Simulation summary

formula; space group; functional; result
F3 Li1 Zn1; R3c, No. 161; r2SCAN shifted to the HSE06 gap; "refractive index at long wavelengths 1.46; electronic permittivity 2.14; refractive index at 589 nm 1.47; birefringence at long wavelengths 0.005; birefringence at 589 nm 0.005; Abbe number 97"
Fe1 H3; Pm-3m, No. 221; r²SCAN; "field gradient Vzz (Fe) 1.97 ×10²¹ V/m²; field gradient's asymmetry (Fe) 0.00; field gradient Vzz (H) -0.40 ×10²¹ V/m²; field gradient's asymmetry (H) 0.03; quadrupole coupling size (H) 0.027 MHz; highest NQR line (H) 0.021 MHz"
F4 Rh1 Tl1; C2/c, No. 15; r²SCAN; "nearest neighbours (Rh–F) 1.97 Å; nearest neighbours (Tl–F) 2.60 Å"
C10H10F2O6; P-1, No. 2; r2SCAN+rVV10; "energy above hull 267 meV/atom; cohesive energy 4.86 eV/atom; density 1.73 g/cm³"
Ir1 La1 N1 P1; P4/nmm, No. 129; r²SCAN; "states at Fermi level with spin-orbit coupling 0.21 per eV per atom; cohesive energy with spin-orbit coupling 5.89 eV/atom"
ScMo; P4/nmm; r²SCAN; "unscreened plasma energy of free electrons 3.86 eV; least unscreened plasma energy over polarisations 2.65 eV; lowest plasmon 11.46 eV; sunlight absorbed by an opaque piece 41 %; daylight through a 10 nm film 21 %; width of hyperbolic range 0.00 eV"
Cl6 Cr1 Cs1 Sr1; P312, No. 149; r2SCAN+U+rVV10 shifted to the HSE06 gap; "refractive index at 589 nm (across c) 1.67; refractive index at 589 nm (along c) 1.66"
Ba3Ti4O9; C2; r2SCAN+U; "electrons per atom (filled shells, Ba 5p) 5.8; band centre from the valence band top (filled shells, Ba 5p) -13.49 eV; electrons per atom (filled shells, Ti 3d) 2.2; band centre from the valence band top (filled shells, Ti 3d) -3.47 eV; electrons per atom (filled shells, O 2p) 5.1; band centre from the valence band top (filled shells, O 2p) -4.75 eV"
Br6 Ge1 Mn1 Tl2; R-3, No. 148; r2SCAN+U+rVV10; "band centre from the valence band top (filled shells, Ge 4s) -6.28 eV; electrons per atom (filled shells, Ge 4p) 1.6; electrons per atom (filled shells, Br 4p) 5.4; band centre from the valence band top (filled shells, Br 4p) -2.30 eV"
C3 Si1 Zr4; P6_3/mmc, No. 194; r²SCAN; "elastic constant (C11) 361 GPa; elastic constant (C12) 94.9 GPa; elastic constant (C13) 108 GPa; elastic constant (C33) 335 GPa; elastic constant (C44) 145 GPa"
V2NiPd9; P4/mmm; r²SCAN; largest spin moment within a sphere 1.65 μB
Al1 Cu2 Y4 Zn1; R-3m, No. 166; r²SCAN; "states at the Fermi level per eV per atom of its element (Y 4d) 0.84; states at the Fermi level per eV per atom of its element (Cu 3d) 0.15; states at the Fermi level per eV per atom of its element (Zn 3d) 0.010; states at the Fermi level per eV per atom of its element (Al 3p) 0.60"